Calculated properties

Compound & Case & Method & Remark & net unpaired spin on all rhenium atoms combined [electrons] & net unpaired spin on all silicon atoms combined [electrons] \\
\hline
Si (elemental silicon) & Re$_\text{Si}$, charge state 0, S = 1/2, approximately D$_{2d}$ symmetry & hybrid DFT (HSE06) & a mean over unlike nuclei or directions & 0.86 & 0.14 \\